{"compound": "corundum (alumina)", "system": "O–O defect pair (O_i–O_i), charge 0, atom: Al with 6 O at 1.80 to 2.10 Å, 1.8 Å from the defect", "method": "r2SCAN ΔSCF", "remark": "such values missed their lab check, which had only other elements", "ΔBE(Al 2p) vs. defect-free bulk [eV]": -0.43, "initial-state contribution to the Al 2p core-level shift relative to the perfect crystal [eV]": -0.43, "final-state contribution to the Al 2p core-level shift relative to the perfect crystal [eV]": 0.00}